{"compound": "CuZr₂Hf", "space_group": "Cmcm, orthorhombic", "method": "r2SCAN", "ρ [g/cm³]": 8.75, "formation energy with respect to competing phases [meV/atom]": 59, "cohesive energy [eV/atom]": 5.46, "density of states at the Fermi energy [per eV per atom]": 0.99}
{"compound": "CoLa₂Ca", "space_group": "R3m, rhombohedral", "method": "r2SCAN", "ρ [g/cm³]": 4.53, "formation energy with respect to competing phases [meV/atom]": 82, "cohesive energy [eV/atom]": 3.63, "density of states at the Fermi energy [per eV per atom]": 0.82}